First-principles data

Formula & Case & Method & Remark & Alloy formation energy referenced to the corresponding Bi2Br3I3 and Bi2Cl3I3 sheets [meV per atom] \\
\hline
ordered BiBrCl0.5I1.5 & atomically thin sheet & revPBE+D3(BJ) & doubtful: it includes the strain energy of another functional's geometry & 0.264 \\